First-principles data

Compound & Space group & System & measured & Theory & Calculated E$_g$ [eV] \\
\hline
Ba$_2$BiBr & R$\bar{3}$m & - & - & HSE06 hybrid DFT & 1.5 \\
TlZnCdBO$_3$Cl$_2$ & R3 & at 0.5 GPa & - & GGA-PBEsol & 3.2 \\
CdTiSeO$_6$ & P$\bar{3}$1c & fixed CdTiTeO$_6$ cell & - & HSE06 hybrid DFT & 3.0 \\
36H-SiC & P3m1 & +6.75% shear strain between [0001] and [11-20] & unstrained SiC (phase not stated): band gap = 2.86 eV (298 K, one of two polymorphs) & HSE06 hybrid DFT & 2.2 \\
TiSiO$_4$ & I$\bar{4}$m2 & - & - & sX-LDA & 3.6 \\
Ba$_5$Ga$_5$Cd & P$\bar{6}$m2 & - & - & r2SCAN meta-GGA & 0.0 \\
Ca2SiO4 & P21/m & - & - & TM & 4.6 \\
WCo$_2$Zn & P4/mmm & -2.4% (001) biaxial strain & - & HSE06 hybrid DFT & 0.0 \\